SiOC(CF3)(CHC(CF3)(O)) on Rh(211) by r²SCAN+rVV10//rev-vdW-DF2 (remark: the same calculation in rev-vdW-DF2 missed its lab check; the slab's lower magnetic state isn't used) → formation energy against H2O(g), CH4(g), SiH4(g), HF(g) and H2(g) 5.29 eV
N on O's site in amorphous In-Ga-Zn oxide (In:Ga:Zn = 1:1:4), at an O site originally bonded to Zn at 1.87 Å, Zn at 1.92 Å, Zn at 1.93 Å, In at 2.24 Å, Fermi level at the conduction band minimum, against ½N2 and ½O2 by HISS (remark: a learned potential made the glass; not checked against measurements, and a related check on crystals missed; one site in one model) → E_f (q = +1) 6.10 eV, E_f (q = -1) 4.07 eV
V_O near the a-SiO2/a-InGaZnO4 interface, model 2, layer: amorphous SiO2, distance from interface 1: 1.7 Å, bonded atoms: 2 Si, Fermi level: VBM of a-InGaZnO4, reference: O2 molecules by HISS (remark: one site in one model; a nearby site is lower; a lower state of another sort isn't counted; includes a wider rearrangement of the stack; not converged with the cell's size; not checked against measurements) → E_f (q = +1) 3.62 eV
MoHCl4 adsorbed on Mo(110) by RPBE//rev-vdW-DF2 (remark: the same calculation in rev-vdW-DF2 missed its lab check; some starts fell apart, so it may be short-lived) → formation energy (reference species: Mo(s), HCl(g), H2(g)) -3.64 eV
cyclo-C(CHC)CCHCHCCH(O) adsorbed on Ru(10-15) by r²SCAN+rVV10//rev-vdW-DF2 (remark: the same calculation in rev-vdW-DF2 missed its lab check) → energy of formation from CH4(g), H2O(g) and H2(g) 9.00 eV
adsorbed SiI on Si-terminated C54-TiSi2(111) by optB88-vdW//rev-vdW-DF2 (remark: the same calculation in rev-vdW-DF2 missed its lab check) → energy of formation from SiH4(g), HI(g) and H2(g) -0.99 eV
interstitial F in amorphous In-Zn oxide (In:Zn = 1:5), at a site where it rests at charge -1 as a fluoride ion, with F bonded to Zn at 2.10 Å, In at 2.21 Å, In at 2.28 Å, Fermi level at the conduction band minimum, against ½F2 by HISS (remark: a learned potential made the glass; not checked against measurements; one site in one model) → E_f (q = -1) -4.07 eV
surface-bound CH3CCHCH on PtSi (011) in the b < a < c axis setting, Si-terminated by optB88-vdW//rev-vdW-DF2 (remark: the same calculation in rev-vdW-DF2 missed its lab check) → ΔEf [CH4(g)/H2(g) reference] 3.30 eV
substitutional N on the O site in amorphous Ga-Zn-O (Ga:Zn = 1:1), on O site, pre-defect bond distances 1.83 Å to Ga and 1.97/2.07/2.31 Å to Zn, EC − EF = 0, w.r.t. ½N2 and ½O2 by HSE06 (remark: a learned potential made the glass; not checked against measurements, and a related check on crystals missed; one site in one model) → E_f (q = +1) 6.17 eV, E_f (q = -1) 3.56 eV
Cl_O in a-InGaZnO4, on O site, pre-defect bond distances 1.91 Å to Zn and 2.16/2.16/2.29 Å to In, EC − EF = 0, w.r.t. ½Cl2 and ½O2 by DD-PBE0 (remark: a learned potential made the glass; not checked against measurements; one site in one model) → E_f (q = +1) 3.07 eV, E_f (q = -1) 4.06 eV
SiH3SiH adsorbed on Si-terminated TaSi2(10-12) by optB88-vdW//rev-vdW-DF2 (remark: the same calculation in rev-vdW-DF2 missed its lab check) → ΔEf [SiH4(g)/H2(g) reference] -0.96 eV
SiCl2OC(CH3)(CHC(CH3)(O)) adsorbed on Si-terminated IrSi(011) (axes b < a < c) by r²SCAN+rVV10//rev-vdW-DF2 (remark: the same calculation in rev-vdW-DF2 missed its lab check; some starts fell apart, so it may be short-lived) → formation energy against CH4(g), H2O(g), SiH4(g), HCl(g) and H2(g) 0.59 eV
CH(ads) on Si-terminated MoSi2(112), tetragonal phase by optB88-vdW//rev-vdW-DF2 (remark: the same calculation in rev-vdW-DF2 missed its lab check; the surface itself rearranges) → ΔEf [CH4(g)/H2(g) reference] 0.78 eV
CH3N(C)CH2CH(CH2)O_ads on nickel (111) by optB88-vdW//rev-vdW-DF2 (remark: the same calculation in rev-vdW-DF2 missed its lab check) → ΔEf [CH4(g)/NH3(g)/H2O(g)/H2(g) reference] 4.92 eV
Al(acac) adsorbed on Al/Sc-terminated Al3Sc(111), acac: acetylacetonate by optB88-vdW//rev-vdW-DF2 (remark: the same calculation in rev-vdW-DF2 missed its lab check) → E_f (vs. Al(s), CH4(g), H2O(g), H2(g)) 2.74 eV
atomic Ni adsorbed on Ni-terminated δ-Ni2Si(100) (axes b < a < c) by rev-vdW-DF2 (remark: this method missed its lab check) → formation energy relative to Ni(s) 0.06 eV
Si vacancy close to the Si(001)/SiO2 interface in model no. 3, Si region, 4.8 Å from interface no. 2, 4 Si in the site's first coordination shell, εF at the Si valence band top, atoms exchanged with elemental Si by r²SCAN (remark: one site in one model; a nearby site is lower; a lower state of another sort isn't counted; not converged with the cell's size; not checked against measurements) → E_f (q = +1) 3.32 eV
substitutional nitrogen impurity (N_O) in amorphous In-Ga-Zn-O of composition In:Ga:Zn = 5:1:3, on O site, pre-defect bond distances 2.06 Å to Zn and 2.09/2.12/2.46 Å to In, EC − EF = 0, w.r.t. ½N2 and ½O2 by HSE06 (relaxed in HSE06) (remark: a learned potential made the glass; not checked against measurements, and a related check on crystals missed; one site in one model) → E_f (q = +1) 5.35 eV, E_f (q = 0) 4.60 eV, E_f (q = -1) 4.17 eV
vacant Si site near the boundary between Si4O5N2 and a Si(001) substrate, Si region, 3.3 Å from interface no. 2, 4 Si in the site's first coordination shell, εF at the Si valence band top, atoms exchanged with elemental Si by HSE06 (remark: one site in one model; includes a wider rearrangement of the stack; the carrier is trapped on other atoms nearby; not converged with the cell's size; not checked against measurements) → E_f (q = +1) 2.58 eV
CH3CCHCCH(ads) on CoSi(100) with Co/Si termination by optB88-vdW//rev-vdW-DF2 (remark: the same calculation in rev-vdW-DF2 missed its lab check) → ΔEf [CH4(g)/H2(g) reference] 4.71 eV
Cl_i in amorphous In2O3, three-coordinate chloride site when q = -1, r(In–Cl) = 2.52, 2.68 and 2.81 Å, EC − EF = 0, ½Cl2 reference state by r²SCAN (remark: a learned potential made the glass; not checked against measurements; one site in one model; includes a lasting rearrangement of the glass) → E_f (q = -1) -0.02 eV
amorphous Ga-Zn-O (Ga:Zn = 1:5) containing one interstitial N2 molecule, EF at the conduction band minimum, N2 gas reservoir, average for sites adjoining voids by HSE06 (relaxed in HSE06) (remark: a learned potential made the glass; not checked against measurements; without dispersion) → E_f (q = 0) 1.12 eV
C2H5 adsorbed on Al/Ni-terminated NiAl(110) precovered with 4.3 CN per nm², 0.94 nm² cell by optB88-vdW//rev-vdW-DF2 (remark: the same calculation in rev-vdW-DF2 missed its lab check on clean surfaces; the search may have missed a lower arrangement of the layer) → ΔEf [CH4(g)/H2(g) reference] 1.31 eV, change in adsorption energy relative to the clean surface (positive = weaker binding) -0.11 eV
adsorbed CH2 on the Si-terminated (111) surface of CoSi2 at a preadsorbed Si coverage of 16.1 atoms nm⁻², surface cell area 1.12 nm² by optB88-vdW//rev-vdW-DF2 (remark: the same calculation in rev-vdW-DF2 missed its lab check on clean surfaces) → ΔEf [CH4(g)/H2(g) reference] 1.40 eV, change in adsorption energy relative to the clean surface (positive = weaker binding) 0.59 eV